Calculated properties

With r2SCAN, we obtain for an O atom (bonded to 4 Zn; 3.66 Å from the defect) at an O vacancy holding one H (charge -1; as H on metal; the missing O was bonded to 1 In and 3 Zn; nearest metals Zn at 1.7 Å, In at 2.0 Å, Zn at 2.3 Å, Zn at 3.1 Å and Zn at 3.2 Å) in low-density amorphous InGaZnO₄ (4.75 g/cm³) (remark: such values missed their lab check; a learned potential made the glass; it may ionize in a larger cell; metals trap two of the electrons, and in HSE06 such forms are almost never as stable as charge +1) a quadrupole coupling C_Q of ¹⁷O of -2.64 MHz and a field-gradient asymmetry η of 0.30.